Simulation summary

| Formula | System | Method | Remark | Result |
|---|---|---|---|---|
| bare CoSi2(111), ending in a Si-Co-Si trilayer | inhibitor layer of (dimethylamino)trimethylsilane (bound by SiMe3(NMe2) → SiC5H14N* + H*), 1.10 nm² cell | optB88-vdW//r2SCAN+rVV10 | r2SCAN+rVV10 missed its lab check on layers' densities and losses | θ_sat, until sites run out or further molecules gain over 0.6 eV less than the first 2.7 molecules per nm² |
| a-HfO2 (6.7 OH/nm²) | inhibitor layer of tris(dimethylamino)(methyl)silane (bound by SiMe(NMe2)3 + H* → SiC5H15N2* + C2H7N), lateral cell area: 1.19 nm² | ωB97M-V//r2SCAN+rVV10 | r2SCAN+rVV10 missed its lab check on layers' densities and losses; one patch of a glass that a learned potential made; this layer may not form | θ_sat, until sites run out or further molecules gain over 0.5 eV less than the first 1.7 molecules per nm² |
| clean (0001) facet of Co | inhibitor layer of 3-hexyne (bound by hexyne → C6H9* + ½ H2), lateral cell area: 1.47 nm² | optB88-vdW//r2SCAN+rVV10 | r2SCAN+rVV10 missed its lab check on layers' densities and losses | θ_sat, until sites run out or further molecules gain over 2.0 eV less than the first 3.4 molecules per nm² |
| amorphous Al2O3 with 7.2 OH per nm² | inhibitor layer of hexafluoroacetylacetone (enol) (bound by Hhfac + OH* → C5HO2F6* + H2O), 1.11 nm² cell | optB88-vdW//r2SCAN+rVV10 | r2SCAN+rVV10 missed its lab check on layers' densities and losses; one patch of a glass that a learned potential made; the slab has a lower form | θ_sat, until sites run out or further molecules gain over 1.0 eV less than the first 2.7 molecules per nm² |
| amorphous WO3, OH coverage 4.1 nm⁻² (native WOx model) | inhibitor layer of ethanol (bound by EtOH + OH* → C2H5O* + H2O), lateral cell area: 1.46 nm² | r2SCAN+rVV10 | this method missed its lab check on layers' densities and losses; another form might fill its gaps; one patch of a glass that a learned potential made; this layer may not form | θ_sat, until sites run out or further molecules gain over 0.5 eV less than the first 3.4 molecules per nm² |
| bare W(110) | inhibitor layer of 1,3-diisopropylimidazol-2-ylidene (bound by IiPr → C9H15N2* + ½ H2), 1.48 nm² cell | RPBE//r2SCAN+rVV10 | r2SCAN+rVV10 missed its lab check on layers' densities and losses | θ_sat, until sites run out or further molecules gain over 2.0 eV less than the first 1.3 molecules per nm² |
| bare Ru(0001) | inhibitor layer of phenylphosphonic acid (bound by PhPO3H2 → PC6H6O3* + ½ H2), 1.57 nm² cell | optB88-vdW//r2SCAN+rVV10 | r2SCAN+rVV10 missed its lab check on layers' densities and losses | θ_sat, until sites run out or further molecules gain over 2.0 eV less than the first 1.9 molecules per nm² |
| model SiOCH: methylated a-SiO2, 2.8 Si-CH3 nm⁻², 1.4 OH nm⁻² | inhibitor layer of 1,3-dimethylimidazol-2-ylidene (bound by IMe + H* → C5H9N2*), lateral cell area: 1.45 nm² | ωB97M-V//r2SCAN+rVV10 | r2SCAN+rVV10 missed its lab check on layers' densities and losses; one more molecule would fit; one patch of a glass that a learned potential made; the slab may have a lower form; this layer may not form | θ_sat, until sites run out or further molecules gain over 0.7 eV less than the first 0.7 molecules per nm² |
| H-passivated Ge(100)-2×1 with each dimer atom bonded to one H | inhibitor layer of (dimethylamino)trimethylsilane (bound by SiMe3(NMe2) + H* → SiC3H9* + C2H7N), lateral cell area: 1.28 nm² | HSE06-D3(BJ)//r2SCAN+rVV10 | r2SCAN+rVV10 missed its lab check on layers' densities and losses; the full layer is unfavourable at 200 °C and 100 Pa; this layer may not form | θ_sat, until sites run out or further molecules gain over 0.5 eV less than the first 2.3 molecules per nm² |
| clean (111) facet of Cu | inhibitor layer of methanethiol (bound by MeSH → CH3S* + ½ H2), lateral cell area: 1.48 nm² | optB88-vdW//r2SCAN+rVV10 | r2SCAN+rVV10 missed its lab check on layers' densities and losses | θ_sat, until sites run out or further molecules gain over 0.9 eV less than the first 6.1 molecules per nm² |
| hydroxylated w-ZnO(0001) with 5.6 bridging OH nm⁻² | inhibitor layer of aniline (bound by aniline + OH* → C6H6N* + H2O), lateral cell area: 1.44 nm² | optB88-vdW//r2SCAN+rVV10 | r2SCAN+rVV10 missed its lab check on layers' densities and losses; the full layer is unfavourable at 200 °C and 100 Pa | θ_sat, until sites run out or further molecules gain over 0.8 eV less than the first 4.9 molecules per nm² |
| clean (110) facet of Mo | inhibitor layer of isopropanol (bound by iPrOH → C3H7O* + ½ H2), lateral cell area: 1.54 nm² | r2SCAN+rVV10 | this method missed its lab check on layers' densities and losses; the full layer's count is a toss-up | θ_sat, until sites run out or further molecules gain over 1.3 eV less than the first 4.6 molecules per nm² |
| a-Ta2O5 (4.7 OH/nm²) | inhibitor layer of ethanol (bound by EtOH + OH* → C2H5O* + H2O), lateral cell area: 1.27 nm² | r2SCAN+rVV10 | this method missed its lab check on layers' densities and losses; one patch of a glass that a learned potential made; the slab has a lower form | θ_sat, until sites run out or further molecules gain over 0.7 eV less than the first 4.7 molecules per nm² |
| amorphous TiO2 with 4.1 OH per nm² | inhibitor layer of 3-hexyne (bound by hexyne + H* → C6H11*), 1.46 nm² cell | rev-vdW-DF2//r2SCAN+rVV10 | r2SCAN+rVV10 missed its lab check on layers' densities and losses; one patch of a glass that a learned potential made; sensitive to the site | θ_sat, until sites run out or further molecules gain over 0.7 eV less than the first 2.7 molecules per nm² |
| NH2/NH-terminated amorphous Si3N4 (4.3 NH2/nm², 4.3 NH/nm²) | inhibitor layer of hexafluoroacetylacetone (enol) (bound by Hhfac + NH2* → C5HO2F6* + NH3), lateral cell area: 1.16 nm² | rev-vdW-DF2//r2SCAN+rVV10 | r2SCAN+rVV10 missed its lab check on layers' densities and losses; one patch of a glass that a learned potential made; the slab has a lower form | θ_sat, until sites run out or further molecules gain over 0.5 eV less than the first 1.7 molecules per nm² |
| H-covered Si0.5Ge0.5(100)-(2×1) in which both atoms of every dimer carry one H each | inhibitor layer of aniline (bound by aniline → C6H6N* + H*, opening a bond of the surface), lateral cell area: 1.22 nm² | optB88-vdW//r2SCAN+rVV10 | r2SCAN+rVV10 missed its lab check on layers' densities and losses; this layer may not form | θ_sat, until sites run out or further molecules gain over 0.5 eV less than the first 3.3 molecules per nm² |
| Cu2O(100) with 5.6 bridging OH per nm² (a model of copper's native oxide) | inhibitor layer of 3-hexyne (bound by hexyne + H* → C6H11*), 1.43 nm² cell | HSE06-D3(BJ)//r2SCAN+rVV10 | r2SCAN+rVV10 missed its lab check on layers' densities and losses; this layer may not form | θ_sat, until sites run out or further molecules gain over 0.5 eV less than the first 2.8 molecules per nm² |
| bare TiN(100) slab | inhibitor layer of butylphosphonic acid (bound by BuPO3H2 → PC4H10O3* + ½ H2), lateral cell area: 1.78 nm² | RPBE//r2SCAN+rVV10 | r2SCAN+rVV10 missed its lab check on layers' densities and losses; its electronic state is in doubt | θ_sat, until sites run out or further molecules gain over 2.0 eV less than the first 5.6 molecules per nm² |
| a-MoO3 with 4.1 OH/nm² (Mo native oxide model) | inhibitor layer of butanal (bound by butanal → C4H8O*), lateral cell area: 1.46 nm² | r2SCAN+rVV10 | this method missed its lab check on layers' densities and losses; one patch of a glass that a learned potential made; some protons have moved; this layer may not form | θ_sat, until sites run out or further molecules gain over 0.5 eV less than the first 4.8 molecules per nm² |
| Cl-passivated Si(100)-2×1 with each dimer atom bonded to one Cl | inhibitor layer of butanethiol (bound by BuSH + Cl* → C4H9S* + HCl), lateral cell area: 1.18 nm² | HSE06-D3(BJ)//r2SCAN+rVV10 | r2SCAN+rVV10 missed its lab check on layers' densities and losses; the full layer is unfavourable at 200 °C and 100 Pa; this layer may not form | θ_sat, until sites run out or further molecules gain over 0.5 eV less than the first 6.8 molecules per nm² |
| bare C54-TiSi2(001) slab | inhibitor layer of ethanol (bound by EtOH → C2H5O* + H*), lateral cell area: 1.57 nm² | rev-vdW-DF2//r2SCAN+rVV10 | r2SCAN+rVV10 missed its lab check on layers' densities and losses; the slab has a lower form | θ_sat, until sites run out or further molecules gain over 1.2 eV less than the first 5.1 molecules per nm² |